Calculations on VP2O7 (P-1) with DFT-r2SCAN yield a modulus of rigidity of 40 GPa and a modulus of elasticity in tension of 92 GPa. Calculations on GaTi$_2$Hf (Cmcm, no. 63) with DFT-r2SCAN yield a largest local moment of 0.44 μ_B, a saturation magnetic polarisation J$_s$ of 0.00 T, a magnitude of the spin polarization at the Fermi level of 0.00 % and an energy of the lowest non-ferromagnetic order relative to the ferromagnetic state of -6 meV per magnetic atom. With r2SCAN+rVV10, we obtain for KS$_6$ (P1, no. 1) a total magnetic moment per atom of 0.00 Bohr magnetons per atom. Calculations on Hf2ZrN (Cmmm) with DFT-r2SCAN yield a theoretical density of 10.88 g/cm³, an energy relative to the most stable decomposition products of 6 meV per atom, a crystal binding energy relative to isolated atoms of 6.88 eV/atom and a total DOS at the Fermi energy of 0.40 per eV per atom. Calculations on Ni$_2$CuSe$_6$ (P2$_1$/c, no. 14) with DFT-r2SCAN yield a largest local moment of 1.14 μ_B, a saturation magnetic polarisation J$_s$ of 0.01 T, a magnitude of the spin polarization at the Fermi level of 12 % and an energy of the lowest non-ferromagnetic order relative to the ferromagnetic state of -35 meV per magnetic atom. With r2SCAN+rVV10, we obtain for KCaAgSnO4 (P21/c) a heat of formation of -1.95 eV/atom. Calculations on CaYPt2 (P4/mmm) with DFT-r2SCAN yield a bulk modulus K of 88 GPa. With DFT-r2SCAN, we obtain for the (001) surface of Hf6N (Pmma) an electron work function of 3.67 eV. Calculations on Ba2In2Se5 (Pbca) with r2SCAN+rVV10 yield a bulk modulus K of 33 GPa. With r2SCAN+rVV10, we obtain for a (10$\bar{1}$7)-oriented SnGeSe$_2$ surface (R3m, no. 160) a surface energy per unit area of 0.34 J/m^2. Calculations on ZnSiTeO6 (P42nm) with DFT-HSE06 yield a calculated E$_g$ of 3.20 eV. In the lab, InAsO4 (phase not stated) shows a formation enthalpy of -233.8 kcal/mol, or -1.69 eV/atom (298 K). Calculations on indium orthoarsenate (InAsO$_4$) (Pbcn, no. 60) with DFT-r2SCAN yield a heat of formation of -1.60 eV/atom. Calculations on InCuLa$_2$Se$_5$ (Cmc2$_1$, no. 36) with r2SCAN+rVV10 yield a theoretical density of 6.53 g/cm³, a crystal binding energy relative to isolated atoms of 4.69 eV/atom and a total DOS at the Fermi energy of 0.039 per eV per atom. With DFT-PBEsol, we obtain for MgPt2Sn3 (I-42d) a theoretical density of 9.97 g/cm³, an energy relative to the most stable decomposition products of -2 meV per atom and a total DOS at the Fermi energy of 0.45 per eV per atom. Calculations on Tc$_3$ReTl$_2$O$_{16}$ (P$\bar{1}$, no. 2) with DFT-HSE06 yield a calculated smallest direct gap of 2.84 eV and a calculated fundamental gap including spin–orbit effects of 2.85 eV. With DFT-r2SCAN, we obtain for an isolated Cu impurity in B1 zirconium(IV) carbide a V(cell with one Cu solute) − V(pristine cell) of 9.8 Å3 and an excess of the dissolution enthalpy at saturation over its element-referenced value of 0.03 eV. Calculations on Rb$_2$Ge$_2$Se$_5$ (I$\bar{4}$2m, no. 121) with r2SCAN+rVV10 yield a calculated E$_g$ of 1.92 eV. Calculations on TiPt6In2 (P-3m1) with DFT-r2SCAN yield a heat of formation of -0.72 eV/atom. With DFT-r2SCAN, we obtain for YCu3P2 (P-3m1) a theoretical density of 6.35 g/cm³, an energy relative to the most stable decomposition products of 54 meV per atom, a crystal binding energy relative to isolated atoms of 4.41 eV/atom and a total DOS at the Fermi energy of 0.06 per eV per atom. Calculations on sodium monoxide (Na$_2$O) (Fm$\bar{3}$m, no. 225) with evGW0 from r2SCAN yield a minimum direct band gap (evGW0) of 4.92 eV. Calculations on a (11$\bar{2}$2)-oriented AlCu$_2$ surface (P6$_1$22, no. 178) with DFT-r2SCAN yield an electron work function of 4.68 eV. With r2SCAN+rVV10, we obtain for CaHgSn2As2 (P-3m1) (remark: with spin-orbit coupling) an energy relative to the most stable decomposition products of 41 meV per atom. With DFT-r2SCAN, we obtain for ZnBaLi$_4$ (P$\bar{6}$m2, no. 187) a heat of formation of -0.05 eV/atom. Calculations on KSr7Bi3Te3 (R3) with DFT-HSE06 yield a calculated smallest direct gap of 1.66 eV and a calculated fundamental gap including spin–orbit effects of 1.18 eV. Calculations on TaAg$_3$Te$_3$Se (Pmn2$_1$, no. 31) with an optimally tuned hybrid (PBE-based) yield a tuned short-range exact-exchange mixing parameter of 27.1 % and a Wannier spread Ω of the orbital used for tuning of 3.74 Å². With r2SCAN+rVV10, we obtain for Mg$_9$Sb$_2$AsN$_3$ (Cmmm, no. 65) a heat of formation of -0.82 eV/atom. With DFT-r2SCAN, we obtain for Ga$_2$Li$_3$N$_3$ (P3m1, no. 156) a mean atomic volume of 9.6 Å3/atom. With DFT-r2SCAN, we obtain for Ac$_4$AsSe$_3$ (Pm$\bar{3}$m, no. 221) a surface energy for the energetically favored orientation and termination of 0.51 J/m^2 and a work function of the most stable termination of the lowest-energy surface of 2.06 eV. Calculations on Ta$_2$Cd$_4$O$_9$ (P$\bar{3}$c1, no. 165) with DFT-r2SCAN yield a heat of formation of -2.16 eV/atom. Calculations on NaFeAs2O7 (P-1) with r2SCAN+U yield a largest local moment of 4.07 μ_B, a saturation magnetic polarisation J$_s$ of 0.00 T and an energy of the lowest non-ferromagnetic order relative to the ferromagnetic state of -8 meV per magnetic atom. With DFT-r2SCAN, we obtain for a (11$\bar{1}$)-oriented MoSr$_3$O$_6$ surface (P2$_1$/c, no. 14) (on: anion) a H adsorption energy at an anion site of -0.65 eV. Calculations on the (101) surface of Mg11Zn4TiS16 (I-42m) with DFT-r2SCAN yield a surface energy per unit area of 0.64 J/m^2.